DFT results

[HSE06 (relaxed in HSE06)] interstitial H in amorphous InGaZnO4 of low density (5.53 g/cm³), mean over sites (remark: a learned potential made the glass; not checked against measurements): lowest single-step proton hopping barrier between O atoms, charge state +1 = 0.68 eV
[r2SCAN] interstitial H in amorphous In-Ga-Zn oxide (In:Ga:Zn = 1:4:1), mean over sites (remark: a learned potential made the glass; not checked against measurements): lowest single-step proton hopping barrier between O atoms, charge state +1 = 0.67 eV